Calculated properties

- tetragonal (P42/nmc) Hf0.75Zr0.25O2 with Ge on 3.12% of the cation sites, stress-free, one quasi-random Hf23Zr8GeO64 cell: r2SCAN+rVV10 mean Bader net atomic charge on germanium 2.49 e, mean Bader net atomic charge on hafnium 2.74 e, mean Bader net atomic charge on zirconium 2.70 e, mean Bader net atomic charge on oxygen -1.36 e